Calculated properties

α-quartz SiO2(0001) with 9.7 geminal silanols per nm², recoil ejection of Si(OH)2 from the surface, kick along the outward normal to the group Si(OH)2 as a whole, which has 2 Si-O bonds to the surface and whose Si lies 1.00 Å below the highest atom, 1.44 nm² cell at 0 K, one trajectory after a recoil of 17.04 eV by r2SCAN molecular dynamics (remark: may be off, as the trajectory didn't conserve energy well) -> restoring force on Si(OH)2 at 7.45 fs 8.29 eV/Å, restoring force on Si(OH)2 at 16.48 fs 9.38 eV/Å, restoring force on Si(OH)2 at 26.6 fs 8.92 eV/Å, restoring force on Si(OH)2 at 42.45 fs 4.21 eV/Å, restoring force on Si(OH)2 at 72.28 fs 1.07 eV/Å, restoring force on Si(OH)2 at 119.58 fs 2.04 eV/Å